Task: estimate the PET-MAD-S 1.6 (machine-learned potential) result for AuCuSn2 (P-3m1) (-0.8% biaxial strain in the (0001) plane).
Answer: E_strained − E_unstrained 1.174 meV atom⁻¹ and average of the two in-plane principal stresses (tension taken as positive) -1.140 GPa

Task: estimate the MACE-MPA-0 (machine-learned potential) result for In₅GaAlN₇ (R3m) (under biaxial strain of +2.4% in the (0001) plane, other dimensions fixed).
Answer: E_strained − E_unstrained 14.46 meV atom⁻¹ and average of the two in-plane principal stresses (tension taken as positive) 6.239 GPa

Q: What does r2SCAN meta-GGA give for cubic perovskite SrNbO₃ (Pm3̄m) ((001) plane strained biaxially by -0.5%)?
A: The E_strained − E_unstrained is 0.903 meV atom⁻¹ and the average of the two in-plane principal stresses (tension taken as positive) is -1.998 GPa.

Q: What does DFT (PBE) give for Ba₃Cd₂Sb₄ (C2/m) (-1% uniaxial strain parallel to [010])?
A: The E_strained − E_unstrained is 0.467 meV atom⁻¹ and the axial stress under uniaxial loading (tensile positive) is -0.386 GPa.

Q: What does DFT-LDA give for K₃P (potassium phosphide) (P6₃/mmc) (strained +5.4% in shear between [11̄00] and [0001])?
A: The E_strained − E_unstrained is 1.768 meV atom⁻¹ and the shearing stress (τ) is 0.325 GPa.

Q: What does PET-OMAD-S+D3(BJ) (machine-learned potential) give for La₃ScO₆ (R3) ((0001) plane strained biaxially by -0.8%)?
A: The E_strained − E_unstrained is 1.549 meV atom⁻¹ and the average of the two in-plane principal stresses (tension taken as positive) is -1.592 GPa.

Q: What does rigid-ion Morse (force field) give for Ba2SnTiO6 (Amm2) (+0.5% uniaxial strain along [001]) (remark: doubtful)?
A: The E_strained − E_unstrained is 0.247 meV atom⁻¹ and the axial stress under uniaxial loading (tensile positive) is 1.165 GPa.

Q: What does DFT (PBE) give for Ba₃CdTa₂O₉ (barium cadmium tantalate) (P3̄m1) (under biaxial strain of +1.5% in the (0001) plane, other dimensions fixed)?
A: The E_strained − E_unstrained is 5.771 meV atom⁻¹ and the average of the two in-plane principal stresses (tension taken as positive) is 4.243 GPa.

Task: estimate the Tersoff (force field) result for ordered Si₀.₁₂₅Ge₀.₈₇₅ (Pmm2) ((100) plane strained biaxially by +1%).
Answer: E_strained − E_unstrained 2.440 meV atom⁻¹ and average of the two in-plane principal stresses (tension taken as positive) 1.727 GPa

Q: What does DFT (PBEsol) give for ordered Cd₀.₅Zn₀.₅S (P3m1) (-1% uniaxial strain parallel to [0001])?
A: The E_strained − E_unstrained is 0.728 meV atom⁻¹ and the axial stress under uniaxial loading (tensile positive) is -0.964 GPa.

Task: estimate the MACE-MPA-0 (machine-learned potential) result for ordered Hf₀.₅Zr₀.₅N (C2/m) ((010) plane strained biaxially by +0.8%).
Answer: E_strained − E_unstrained 2.100 meV atom⁻¹ and average of the two in-plane principal stresses (tension taken as positive) 3.479 GPa

Task: estimate the DFT (PBE) result for GeSiN2O (Cm) (-1% biaxial strain in the (001) plane).
Answer: E_strained − E_unstrained 2.222 meV atom⁻¹ and average of the two in-plane principal stresses (tension taken as positive) -2.710 GPa

Q: What does SevenNet-0 (machine-learned potential) give for InGa₅N₆ (Cm) ((001) plane strained biaxially by -1%)?
A: The E_strained − E_unstrained is 2.188 meV atom⁻¹ and the average of the two in-plane principal stresses (tension taken as positive) is -2.856 GPa.

Q: What does DFT (PBEsol) give for cubic Laves phase Au₂Pb ((001) plane strained biaxially by -1%)?
A: The E_strained − E_unstrained is 1.780 meV atom⁻¹ and the average of the two in-plane principal stresses (tension taken as positive) is -1.322 GPa.

Task: estimate the DFT (PBE) result for ordered TiSe₀.₅S₀.₅ (Pmm2) (under biaxial strain of +3.6% in the (010) plane, other dimensions fixed).
Answer: E_strained − E_unstrained 38.63 meV atom⁻¹ and average of the two in-plane principal stresses (tension taken as positive) 9.756 GPa

Task: estimate the PET-OMat-S (machine-learned potential) result for ordered CdS₀.₇₅Te₀.₂₅ (Amm2) ((010) plane strained biaxially by +2%).
Answer: E_strained − E_unstrained 5.063 meV atom⁻¹ and average of the two in-plane principal stresses (tension taken as positive) 1.447 GPa